Computed values

Calculations on diffusion of Ga-site Zn via Ga vacancies in gallium oxide (Ga<sub>2</sub>O<sub>3</sub>) (β-phase, net charge -4) with DFT-HSE06 (remark: The guest and the vacancy have formal charges of one sign, so they may repel, and be kept together only by the definition; this method missed its lab check) yield an activation energy for migration along [0 0 1] of 2.14 eV. With DFT-r2SCAN, we obtain for interstitial Pt (Pt<sub>i</sub>) diffusion in cubic SiC in No. 216 (3C, net charge 0) a migration barrier for 3D percolation of 2.22 eV. With RPA+ on HSE06's orbitals, we obtain for interstitial Zn (Zn<sub>i</sub>) diffusion in yttrium fluoride (YF<sub>3</sub>) (orthorhombic, net charge 0) (remark: this method missed its lab check) an activation energy for migration along [0 1 0] of 0.39 eV. With RPA+ on r2SCAN's orbitals, we obtain for B migration by the interstitial mechanism in LiTaO3 (rhombohedral, charge +3) (remark: this method missed its lab check) an activation energy for migration along [1 2 -1] of 1.19 eV. With DFT-r2SCAN, we obtain for interstitial N (N<sub>i</sub>) diffusion in Rh a migration barrier for 3D percolation of 1.26 eV. Calculations on diffusion of Si-site Sn via Si vacancies in Si (singly negative, unpaired electrons: 1) with RPA+ on r2SCAN's orbitals (remark: The program warned of lost_moment; this method missed its lab check) yield a migration energy E<sub>m</sub> for 3D transport of 1.42 eV. With DFT-r2SCAN, we obtain for Li migration by the interstitial mechanism in La2O3 in P-3m1 (hexagonal, charge +1) (remark: The lowest form's or the saddle's largest moves, in the smaller cell and then in HSE06, add up to over 0.8 Å, so HSE06's value is less sure) an E<sub>m</sub> in the (0 0 1) plane of 0.35 eV and an upper bound for the barrier height of long-range 3-D migration of 1.33 eV. With DFT-HSE06, we obtain for interstitial Cl (Cl<sub>i</sub>) diffusion in tetragonal tin oxide (SnO<sub>2</sub>) in No. 136 (rutile, singly positive) a migration barrier E<sub>m</sub> in the [0 0 1] direction of 0.74 eV. With DFT-r2SCAN, we obtain for diffusion of Ti-site Si via Ti vacancies in tetragonal titanium oxide (TiO<sub>2</sub>) in No. 141 (anatase, net charge -4) a migration barrier E<sub>m</sub> in the [1 0 0] direction of 2.23 eV, a highest transition-state energy among solute hops of 1.39 eV and an upper bound for the barrier height of long-range 3-D migration of 3.07 eV. With DFT-r2SCAN, we obtain for interstitial Fe (Fe<sub>i</sub>) diffusion in zinc oxide (ZnO) (doubly positive, unpaired electrons: 4) (remark: this method missed its lab check) an E<sub>m</sub> in the (0 0 1) plane of 0.29 eV. Calculations on diffusion of Al-site Sc via Al vacancies in aluminum nitride (AlN) (triply negative) with CCSD(T) embedded in RPA+ (remark: this method missed its lab check) yield an E<sub>m</sub> in the (0 0 1) plane of 2.46 eV. Calculations on Sn migration by the interstitial mechanism in Al2O3 (corundum, charge 0) with RPA+ on HSE06's orbitals (remark: In r2SCAN a form with the displaced host atom further from the guest, or the host further rearranged, lies up to 0.4 eV below the lowest compact form; this method missed its lab check) yield a migration energy E<sub>m</sub> for 3D transport of 2.14 eV.